Within ωB97X-D3(BJ), gaseous AlCpH2⁻ (doublet, rearranged, anion of: (cyclopentadienyl)dihydridoaluminium) (remark: the ion is at best metastable) is found to have a Hirshfeld charge on Al of -0.01 e and a Hirshfeld atomic spin population of aluminum of 0.77.
anatase TiO2 with 1 Mg for Ti and 2 F for O in 8 formula units (lowest arrangement found, stress-free, space group Cm) was studied in r2SCAN+rVV10 (remark: not checked against measurements), where its shortest lattice parameter equals 3.769 Å, its middle value of the three lattice constants equals 3.841 Å, its largest unit cell length equals 9.507 Å, its cell volume per formula unit equals 34.40 Å^3 and its maximum deviation of the atoms from their ideal crystallographic positions equals 0.16 Å.
the NH(a) → H(a) + N(a) dissociation step on the Al/Ir-terminated IrAl(110) facet was studied in harmonic transition-state theory on RPBE//rev-vdW-DF2, where its log10 of the forward rate coefficient in s⁻¹ at 200 °C equals -1.9, its log10 of the forward rate coefficient in s⁻¹ at 300 °C equals 0.7, its log10 of the forward rate coefficient in s⁻¹ at 400 °C equals 2.6 and its log10 of the reverse reaction rate per site in s⁻¹ at unit coverages and 300 °C equals 3.2.
Within r2SCAN+rVV10 on rev-vdW-DF2 geometries, single Mg atom on S-deficient freestanding monolayer 1H-NbS2, one S atom removed from the top surface (remark: this method missed its lab check; noisy, as this method makes the sheet falsely magnetic) is found to have an energy at the penetration transition state, referenced to the free atom of -0.17 eV and a saddle-point energy for permeation through the sheet, relative to an adatom on the pristine sheet of 2.87 eV.
Within B2GP-PLYP-D3(BJ)//ωB97X-D3(BJ), the gas-phase electron-impact dissociative ionization Mo(OH) + e⁻ → OH⁺ + Mo + 2e⁻ (remark: not checked against measurements) is found to have a thermodynamic energy threshold E_thr at 0 K of 16.58 eV.
Within r2SCAN+rVV10, an adatom of Sb on free-standing monolayer 1T-SnS2 (remark: depends on the cell's size; a carrier spreads over the cell; such values missed their lab check) is found to have a (+/0) CTL above the VBM of 1.52 eV, a donor ionization energy (+/0) of 0.44 eV and an ε(+1/0) − E_vac of -5.60 eV.
Within rev-vdW-DF2//r2SCAN+rVV10, the reaction SiCl4(g) → SiCl3* + Cl* (dissociative adsorption) at two bonded surface atoms (bare Ge and bare Ge) on otherwise H-terminated Ge(110) (1.36 nm² cell) (remark: r2SCAN+rVV10 missed its lab check on barriers) is found to have a barrier height referenced to the adsorbed state of 0.64 eV, a ΔETS with reactants at infinite separation as reference of 0.31 eV, a reverse barrier of 1.50 eV and an energetic span δE, max(Ej − Ei) with state j after state i of 0.64 eV.
One He atom in organosilicate glass (SiCOH) with one methyl group to each Si (modelled as Si22C22O33H66) (at one cell's lowest site, centred 2.4 Å from the nearest atom of the undisturbed glass, closest contact He to H 2.50 Å) was studied in r2SCAN+rVV10 (remark: not checked against measurements; the glass is a bond-switching model), where its gas insertion energy E_ins (w.r.t. the free gas, negative for binding) equals -0.02 eV and its zero-point energy (ZPE) contribution to the energy of solution equals 0.02 eV.
Within HSE06 on r2SCAN geometries, a Zn atom (bonded to 4 O; 3.69 Å from the defect) at interstitial H (charge -1; as H on metal; nearest metals Ga at 1.7 Å, In at 2.1 Å, In at 2.4 Å, Zn at 2.8 Å and In at 3.0 Å) in amorphous In-Ga-Zn-O (In:Ga:Zn = 1:2:1) (remark: such values missed their lab check; a learned potential made the glass; usually not the lowest form at this charge; includes a lasting rearrangement of the glass) is found to have a C_Q(⁶⁷Zn) of -22.1 MHz.
Within DFT (r2SCAN), an O atom (bonded to 2 In and 1 Zn; to 4 In without the defect; 2.53 Å from the defect) at interstitial H (charge -1; as H on metal; nearest metals In at 1.9 Å, In at 1.9 Å, In at 2.8 Å, Zn at 3.0 Å and Zn at 3.2 Å) in amorphous In-Ga-Zn-O (In:Ga:Zn = 5:1:6) (remark: not checked against measurements; a learned potential made the glass; usually not the lowest form at this charge; without the cell's charged background, about 0.2 eV higher per unit of positive charge; with the core hole its sign may differ) is found to have an initial-state O 1s core-level binding energy shift relative to the O average in the defect-free film of -0.43 eV and an O 1s binding energy shift in the initial-state approximation, relative to the same atom without the defect of -0.46 eV.
Within r2SCAN+rVV10, Cl on O's site in free-standing monolayer SnO (remark: the same atoms are lower as another defect; such values missed their lab check) is found to have a (+/0) CTL above the VBM of 1.79 eV, a donor ionization energy (+/0) of 1.62 eV, an ε(+1/0) − E_vac of -4.06 eV, an acceptor ionization energy (0/-) of 2.50 eV, a (0/-) CTL below the CBM of 0.92 eV and an ε(0/-1) − E_vac of -3.36 eV.
Within DFT (r2SCAN), the Au adatom on Al/Au-terminated P21/m AuAl(10-1) (ideal cut, lowest-energy termination, cell with β = 92°) (remark: not checked against measurements; may depend on the cell's size; this ideal face wouldn't be stable in equilibrium) is found to have a ν0 along [010] from the Vineyard formula of 15 THz and an absolute value of the imaginary vibrational frequency at the transition state, along [010] of 0.8 THz.
the electron-induced heterolytic cleavage NOI → NO⁺ + I⁻ in the gas phase was studied in PBE0-D3(BJ)//ωB97X-D3(BJ) (remark: not checked against measurements), where its thermodynamic energy threshold E_thr at 0 K equals 7.34 eV.
Ge-substituted CoSi2(111) (Si-terminated, one Si → Ge, site depth 1.5 Å) was studied in BEEF-vdW on rescaled rev-vdW-DF2 geometries (remark: the same calculation in rev-vdW-DF2 missed its lab check on pure metals; the thin clean slab is slightly more stable with its upper planes slid), where its formation energy of substitutional Ge on the Si site (referenced to the elemental solids) equals 0.77 eV and its impurity segregation energy, E(this site) − E(same site type 6.1 Å deep) equals 0.02 eV.
A freestanding nanowire (growth direction [001], diameter 0.44 nm) of molybdenum disilicide (I4/mmm) (9 atoms per repeat, as Mo3Si6) was studied in RPBE on rescaled r2SCAN geometries (remark: partly reconstructed from the ideal cut), where its DOS at EF equals 0.442 states/(eV atom).
θ-CuGa2 (P4/mmm) (r2SCAN structure) was studied in DFT (r2SCAN), where its areal ballistic conductance for transport normal to the (001) plane equals 0.612 ×10¹⁵ S/m², its areal ballistic conductance for transport normal to the (100) plane equals 0.780 ×10¹⁵ S/m², its areal ballistic conductance for transport normal to the (110) plane equals 0.812 ×10¹⁵ S/m², its areal ballistic conductance for transport normal to the (101) plane equals 0.754 ×10¹⁵ S/m² and its areal ballistic conductance for transport normal to the (111) plane equals 0.804 ×10¹⁵ S/m².